Mg4Zr3TiO12 (P-1) by MACE-MPA-0 (machine-learned potential) (remark: doubtful: the cell and its end members may not have kept one structure) -> enthalpy of mixing ΔH_mix from the Pnma end members MgTiO3 and MgZrO3 8.387 meV per atom